{"formula": "Sr2CaPbSe4", "sg": "P2/m", "case": "Bi substituting for Pb, 1 in 4", "xc": "r²SCAN+rVV10", "calculated largest E_g near the Fermi energy [eV]": 2.201, "calculated E_gap (HOMO-LUMO) [eV]": 0.000}